Calculated properties

1. tetragonal ZrFe₄Si₂ in P4₂/mnm, #136: PBEsol+DMFT largest lasting moment of a d shell in the paramagnet 0.578 μB, largest instantaneous moment of a d shell 1.831 μB, mass enhancement of the quasiparticles 1.768
2. tetragonal Ti₂Pd₂GaBi (1 1 0) in I4̄2d, #122, 8.6 Å slab: r²SCAN surface energy 1.53 J/m2
3. B1 BaO, As_O, sublattice concentration 1/16: r²SCAN net spin moment of the cell 1 μB
4. Pd2AgSb in Fm-3m, (110) surface, 11.4 Å film: LDA work function 5.01 eV
5. trigonal KNaCu₂Te₂ (112̄0) in P3̄m1, #164, 6.6 Å slab: HISS electron affinity 2.38 eV
6. hexagonal Ca₃IrIn₃Ge₂ in P6̄2m, #189: PET-OMAD-S (machine-learned potential) (remark: without LO-TO splitting) highest zone-center phonon 202 cm-1
7. tetragonal Hf₄Fe (1 0 0) in I4/m, #87, 11.5 Å slab: r2SCAN+rVV10 density of states within about 0.2 eV of the Fermi level 0.965 states/eV per atom, spin polarisation near the Fermi level -3.76 %, largest spin moment on one atom 1.346 μB
8. macedonite (PbTiO₃), Te_Pb, sublattice concentration 1/8: PBEsol substitution energy 3.38 eV
9. CsRbNb2N4 in F-43m: PBEsol Poisson's ratio (Hill average) 0.383, longitudinal speed of sound in a polycrystal 5.527 km/s, transverse speed of sound in a polycrystal 2.405 km/s, elastic Debye temperature 290.3 K
10. MgGa5 in C2/m: PBEsol elastic Debye temperature 152.6 K
11. hexagonal GdAgSi (101̄0) in P6̄2m, #189, 12.1 Å slab: HSE06 density of states within about 0.2 eV of the Fermi level 0.156 states/eV per atom, spin polarisation near the Fermi level 59.59 %, largest spin moment on one atom 7.106 μB
12. TaW4MoN6 in P3m1, As substituting for N (site 2 of 6), 1 in 24: SCAN+rVV10 (remark: doubtful: it includes the strain energy of another functional's geometry) substitution energy 0.97 eV